At the DFT-LDA level, tetragonal Sr2PbTiO6 in I4/m, tetragonal (remark: doubtful) shows a harmonic average of the effective mass of holes over crystal directions of 2.361 m0.

At the GGA-PBEsol level, a two-dimensional crystal of SnGePCl (+0.75% biaxial strain in its plane) (remark: doubtful) shows a harmonic average of the effective mass of holes over crystal directions of 0.503 m0.

According to GLLB-SC, In3GaN4 in C2/m (remark: doubtful) has a harmonic average of the effective mass of holes over crystal directions of 0.636 m0.

At the GFN1-xTB (tight binding) level, monoclinic B2NP in Cm, monoclinic (+1.5% biaxial strain in the (001) plane) shows a harmonic average of the effective mass of holes over crystal directions of 0.462 m0, a strain-induced change in total energy of 6.070 meV/atom and an average in-plane stress (tensile positive) of 7.108 GPa.

According to GLLB-SC, orthorhombic ordered W0.25Mo0.75Se2 in Pmm2, orthorhombic (+0.75% biaxial strain in the (010) plane) has a harmonic average of the effective mass of holes over crystal directions of 0.919 m0.

At the GGA-PBE level, rhombohedral ScLuS3 in R-3c, rhombohedral shows a harmonic average of the effective mass of holes over crystal directions of 0.388 m0.

According to r²SCAN, tetragonal Pb2HfSnO6 in P4/mmm, tetragonal (remark: doubtful) has a harmonic average of the effective mass of holes over crystal directions of 1.692 m0.

At the GLLB-SC level, orthorhombic MgCdHF3 in Cmcm, orthorhombic (+1.5% biaxial strain in the (001) plane, other dimensions held) shows a harmonic average of the effective mass of holes over crystal directions of 3.112 m0.

At the GLLB-SC level, cubic perovskite lead metastannate (remark: doubtful) shows a harmonic average of the effective mass of holes over crystal directions of 0.922 m0.

According to GGA-PBE, monoclinic ScGaO3 in C2/m, monoclinic (remark: doubtful) has a harmonic average of the effective mass of holes over crystal directions of 1.465 m0.

According to GGA-PBEsol, orthorhombic AlC2N in P2221, orthorhombic has a harmonic average of the effective mass of holes over crystal directions of 0.455 m0.

According to GGA-PBE, tetragonal ordered Sn0.5Si0.5S2 in I-4, tetragonal has a harmonic average of the effective mass of holes over crystal directions of 0.803 m0.

At the GGA-PBE level, a two-dimensional crystal of In6Se5S (remark: doubtful) shows a harmonic average of the effective mass of holes over crystal directions of 5.241 m0.

At the AM05 level, tetragonal ordered CsTa0.5Nb0.5O3 in P4/mmm, tetragonal (remark: doubtful) shows a harmonic average of the effective mass of holes over crystal directions of 0.577 m0.

According to r²SCAN, SnSi3O8 in Cmmm has a harmonic average of the effective mass of holes over crystal directions of 1.369 m0.

At the GGA-PBE level, a two-dimensional crystal of SrBrI shows a harmonic average of the effective mass of holes over crystal directions of 0.886 m0.